Computed values

a free-standing (101) film of 4 cation layers cut from anatase (I41/amd) TiO2, 2×1 cell, with 2 × (O replaced by NH) on each face per 39 Å² cell
functional: r²SCAN+rVV10
remark: not checked against measurements
longitudinal surface stress along the 7.55 Å edge of the surface cell (negative if compressive): 2.02 N/m
surface stress ⊥ 7.55 Å cell edge (+ tensile, − compressive): 0.01 N/m
abs. shear surface stress (along the 7.55 Å cell axis): 0.03 N/m